| compound | space group | theory | remark | E_f [eV/atom] |
|---|---|---|---|---|
| Mg4Al | Immm, no. 71 | SCAN | doubtful: it includes the strain energy of another functional's geometry | 0.02 |
| CaZnTa2N2O4 | I-42m | r2SCAN+D3(BJ) | - | -2.13 |
| Hg6S3Se2Te | P31m, no. 157 | PBEsol | - | -0.17 |
| HgYOSe | C2, no. 5 | WC | - | -2.06 |
| Pb3SnS3Se | R3m, no. 160 | LDA | doubtful: it includes the strain energy of another functional's geometry | -0.54 |
| SrAgZn | P4/nmm, no. 129 | r²SCAN | - | -0.22 |
| CsKSe | P4/nmm, no. 129 | HSE06 | - | -1.18 |
| Ba2Ag5BiS6 | C2/m, no. 12 | PBEsol | - | -0.76 |